Compound; Case; Theory; Remark; Result
HCO adsorbed on the TiSi2 (131) facet terminated by silicon and titanium (C54 structure, a axis shortest, c axis longest); -; r2SCAN+rVV10//rev-vdW-DF2; the same calculation in rev-vdW-DF2 missed its lab check; ΔEf (vs. CH4(g), H2O(g), H2(g)) 0.55 eV
Ta(CH3O)3(NH2)_ad on N-term. ε-TaN(10-11); -; RPBE//rev-vdW-DF2; the same calculation in rev-vdW-DF2 missed its lab check; formation energy relative to Ta(s), CH4(g), H2O(g), NH3(g) and H2(g) -0.84 eV
surface monovacancy on the (10-11) facet of hcp ruthenium; lowest-energy termination, no surface reconstruction; DFT-r2SCAN; "not checked against measurements; may include the magnetism of the slab's underside; uses lower magnetic states in which it wasn't relaxed"; energy of formation relative to the bulk 1.25 eV
CH3N(CH3)CH2C(CH2)O/Cu(111); -; rev-vdW-DF2; this method missed its lab check; ΔEf [CH4(g)/H2O(g)/NH3(g)/H2(g) reference] 4.96 eV
interstitial fluorine in amorphous indium gallium zinc oxide (In:Ga:Zn = 1:4:1); fluoride site at q = -1, bond lengths F–Ga 1.91 Å and F–In 2.20 Å, EF at the CBM, referenced to ½F2; DD-PBE0; "a learned potential made the glass; not checked against measurements; one site in one model"; E_f (q = -1) -3.38 eV
single F-for-O substitution in an amorphous oxide with cation composition In:Ga:Zn = 3:2:1; O site with Ga–O = 1.84 Å and In–O = 2.08, 2.11 Å before defect formation, EF = E_CBM, chemical potentials from ½F2 and ½O2; HSE06 (relaxed in HSE06); "a learned potential made the glass; not checked against measurements; one site in one model; includes a lasting rearrangement of the glass"; E_f (q = -1) 0.88 eV
CHCHCHCCCHO/Ir(211); -; optB88-vdW//rev-vdW-DF2; the same calculation in rev-vdW-DF2 missed its lab check; ΔEf (vs. CH4(g), H2O(g), H2(g)) 5.79 eV
oxygen vacancy (V_O) close to the interface between amorphous HfO2 and amorphous InGa3Zn2O8; mixed Ga/Zn coordination (2 Ga, 1 Zn), 5.0 Å inside a-InGa3Zn2O8 from interface 1, EF at the top of the a-InGa3Zn2O8 valence band, μ set by molecular O2; DFT-HSE06; "one site in one model; includes a wider rearrangement of the stack; a lower structure may be missing; not checked against measurements"; E_f (q = +2) -3.41 eV
cyclo[C(CH3)CH2CH2CHCH] surface species on platinum (111); -; optB88-vdW//rev-vdW-DF2; the same calculation in rev-vdW-DF2 missed its lab check; formation energy ΔEf with respect to gaseous CH4 and H2 3.89 eV
interstitial fluorine in amorphous indium gallium zinc oxide (In:Ga:Zn = 4:1:1); fluoride site at q = -1, bond lengths F–Zn 2.05 Å and F–In 2.19 Å, EF at the CBM, referenced to ½F2; DFT-r2SCAN; "a learned potential made the glass; not checked against measurements; one site in one model"; E_f (q = -1) -2.76 eV
SiH3SiH2 adsorbed on Si-terminated CoSi2(111); -; optB88-vdW//rev-vdW-DF2; "the same calculation in rev-vdW-DF2 missed its lab check; a bond is so stretched that an adsorbate may be little more than its pieces"; formation energy ΔEf with respect to gaseous SiH4 and H2 -1.04 eV
H2O/2OH defect from one additional water molecule in amorphous In-Ga-Zn-O (cation composition 2:1:1); at a site beside a void where it rests at charge 0 as two hydroxyls, with O bonded to In at 2.15 Å, In at 2.18 Å, In at 2.45 Å, and O bonded to Zn at 1.95 Å, In at 2.11 Å, Fermi level at the conduction band minimum, against water vapour; HISS; "a learned potential made the glass; not checked against measurements, and a related check on crystals missed; without dispersion; one site in one model"; E_f (q = 0) -0.78 eV
CH3C(C)C/Ni(111); -; rev-vdW-DF2; this method missed its lab check; formation energy ΔEf with respect to gaseous CH4 and H2 4.56 eV
SiH adsorbate on IrSi(011) with Si termination, indexed with axes b < a < c; -; RPBE//rev-vdW-DF2; the same calculation in rev-vdW-DF2 missed its lab check; formation energy ΔEf with respect to gaseous SiH4 and H2 -0.72 eV
a-InGaZnO4 (cooled at 3 K/ps) with interstitial O; at a site where it rests at charge 0 as a peroxide ion, with O bonded to Zn at 2.08 Å, Ga at 2.20 Å, Zn at 2.21 Å, and O bonded to Ga at 1.93 Å, In at 2.20 Å, Fermi level at the conduction band minimum, against ½O2; DFT-r2SCAN; "a learned potential made the glass; not checked against measurements, and a related check on crystals missed; a single hole may be bound too weakly; one site in one model"; E_f (q = -1) -0.19 eV
interstitial F in amorphous In-Ga oxide (In:Ga = 2:1); at a site where it rests at charge -1 as a fluoride ion, with F bonded to Ga at 2.07 Å, In at 2.24 Å, In at 2.29 Å, Fermi level at the conduction band minimum, against ½F2; HSE06 (relaxed in HSE06); "a learned potential made the glass; not checked against measurements; one site in one model"; E_f (q = -1) -2.00 eV